Crystal; Case; Method; Remark; Onset of the O K-edge absorption (where the cross-section reaches 0.25 Mb) [eV]; Centroid of the O K-edge absorption (over 528 to 548 eV) [eV]; Peak energy of the O K-edge absorption (1st of 3 peaks) [eV]; Peak energy of the O K-edge absorption (2nd of 3 peaks) [eV]; Peak energy of the O K-edge absorption (3rd of 3 peaks) [eV]
amorphous InGaZnO4 with a low mass density of 5.24 g cm⁻³; O atom (neighbours Ga at 1.96 Å (which has 5 O), Zn at 2.00 Å (4 O), In at 2.03 Å (5 O)), non-defective cell, melt-quench realization 2, spectrum broadened by 1 eV, photon energies calibrated using the experimental ZnO peak; r2SCAN with half a core hole; "such values missed their lab check; a learned potential made the glass"; 530.64; 538.92; 534.5; 539.9; 541.4